First-principles data

r2SCAN+rVV10 gives C$_{28}$H$_{32}$CdN$_2$O$_4$P$_2$S$_4$ (P$\bar{1}$) a field gradient Vzz (P) of 4.61 ×10²¹ V/m² and a field gradient's asymmetry (P) of 0.47. r²SCAN gives strontium zinc tungstate (Fm$\bar{3}$m) a bulk modulus of 154 GPa.